Calculated properties

crystal  space group  system  functional  remark  result  experiment
FeB-type SiTi  -  -  LDA  -  electronic density of states near the Fermi level (within about 0.4 eV) 0.414 states/eV per atom  -
WMoSe4  C2/m  -  MACE-MPA-0+D3(BJ) (machine-learned potential)  -  cell volume per atom 20.6 Å³ per atom  -
HfO₄Zr  Cmmm, #65  La(Zr), 1 of 4 replaced  r²SCAN  -  cell length a 6.880 angstrom; unit-cell edge length b 6.943 angstrom; cell length c 3.315 angstrom; average distance from the impurity site to the 6 nearest atoms 2.336 angstrom; atomic volume change ΔΩ/Ω_0 4.408 %  -
CSi₇  P4̄3m, #215  Vac(Si)⁰ (next to 1 C), supercell size: 32 atoms  SCAN  -  electronic density of states near the Fermi level (within about 0.4 eV) 0.190 states/eV per atom  -
F₂Zr  -  ultrathin sheet  HSE06@PBE  -  ionization potential 4.42 eV  -
wurtzite InP  P6₃mc, #186  (101̄0) facet, t_film = 10.8 Å  vdW-DF-cx  -  ionization potential 5.22 eV  InP (phase not stated): ionisation energy 5.69 eV (photothreshold)
InGaN2  P-4m2  -  GFN1-xTB (tight binding)  -  cell volume per atom 14.8 Å³ per atom  -
Cd2PI  P3m1  neutral P vacancy, 36-atom cell  GGA-PBE  -  mean outward NN displacement Δr around the defect -0.402 angstrom; maximum host-atom displacement 2.757 angstrom  -
SiO2  P6222  -  TASK  doubtful  hole effective mass m_h* harmonically averaged over directions 3.886 m0  -
GaIn₂N₃  P3m1, #156  -  GGA-PBE  -  theoretical highest occupied to lowest unoccupied eigenvalue gap 0.083 eV  -
Ge₂SeSnTe₂  P3m1, #156  -  PET-OMAD-S (machine-learned potential)  -  formation energy per atom -0.21 eV atom⁻¹  -
Hf₃O₈Zr  P2/m, #10  Liᵢ⁰, relative to the pure elements, supercell of 24 atoms  GGA-PBEsol  -  formation energy E_f 0.07 eV  -
Ag₂Li  -  (001)-oriented slab, film thickness ca. 14 Å, {0001} surface in the underlying hexagonal setting, Cu substitution at the outermost Ag positions  GGA-PBEsol  -  nearest-neighbor distance averaged over all atoms 2.686 angstrom; vertical distance between the top and bottom atoms 11.61 angstrom; minimum distance d_min from a substitution site to any atom in the rest of the slab 2.613 angstrom  -
Ag₁₀ClI₃P₂S₈  Cm, #8  -  r²SCAN  -  ΔE_mix vs. Amm2 Ag₅PS₄I₂ and Amm2 Ag₅PS₄Cl₂ -2.862 meV/atom  -
Si2CGe  P3m1  (11-20) surface, 6.8 Å film  GGA-PBEsol  -  nearest-neighbor distance averaged over all atoms 1.997 angstrom; z_max − z_min of the slab's atomic positions 6.782 angstrom; separation of the closest pair of atoms 1.825 angstrom  -
CMo  F4̄3m, #216  (110) facet, t_film = 11.5 Å  PET-OMat-S (machine-learned potential)  -  surface energy 1.50 J m⁻²  -